Computed values

Task: estimate the HSE06 result for a Si atom (bonded to 1 H at 1.47 Å and 3 Si at 2.38 to 2.43 Å; 0.8 Å into the Si from the interface) in a stack of SiO2-covered Si(001) (model #4) (remark: one small model of the interface).
Answer: intrinsic-atomic-orbital (IAO) charge of Si (ground state) 0.02 e

Task: estimate the HSE06 result for a Si atom (bonded to 1 O at 1.68 Å, 2 Si at 2.36 to 2.44 Å and 1 Ge at 2.37 Å; 0.7 Å into the Si0.25Ge0.75 from the interface) in a stack of SiO2 on strain-free, (001)-oriented Si0.25Ge0.75 (remark: one small model of the interface; the alloy is an ordered stand-in).
Answer: intrinsic-atomic-orbital (IAO) charge of Si (ground state) 0.50 e

Q: What does HSE06 give for a Si atom (bonded to 1 O at 1.64 Å and 3 N at 1.74 to 1.81 Å; 0.9 Å into the amorphous Si3N4 from the interface) in a stack of SiO2 on Si3N4 (model 2) (remark: one small model of the interface)?
A: The intrinsic-atomic-orbital (IAO) charge of Si (ground state) is 1.56 e.

Task: estimate the HSE06 result for a Si atom (bonded to 4 C at 1.84 to 1.89 Å; 1.8 Å from the defect's centre; 1.4 Å into the 4H-SiC from the interface at the C face (000-1) of 4H-SiC) at a C dangling bond (backed by three Si) (charge 0; spin moment 1 μB; 0.9 Å into the 4H-SiC from the interface at the C face (000-1) of 4H-SiC) in a stack of SiO2 on the polar faces of 4H-SiC (remark: one small model of the interface).
Answer: intrinsic-atomic-orbital (IAO) charge of Si (ground state) 1.04 e